Calculated properties

formula & symmetry & case & theory & result \\
\hline
copper indium oxide & P4mm, no. 99 & - & r²SCAN & density of electronic states g(E) within roughly 0.2 eV on either side of the Fermi level 0.357 states/eV per atom; average Fermi velocity 5.019 10⁵ m/s \\
titanium & P6/mmm, no. 191 & -1.6% biaxial strain parallel to (11-20) & GGA-PBEsol & density of electronic states g(E) within roughly 0.2 eV on either side of the Fermi level 0.961 states/eV per atom; strain energy Es 6.503 meV atom⁻¹; avg. in-plane stress (+ = tension) -3.875 GPa \\
BaPtSn & P-6m2, no. 187 & - & GGA-PBEsol & density of electronic states g(E) within roughly 0.2 eV on either side of the Fermi level 0.820 states/eV per atom; average Fermi velocity 4.238 10⁵ m/s \\
In2GaAs2Sb & P-3m1 & -1.6% biaxial strain in the (0001) plane & r²SCAN & density of electronic states g(E) within roughly 0.2 eV on either side of the Fermi level 0.420 states/eV per atom; avg. in-plane stress (+ = tension) -1.845 GPa \\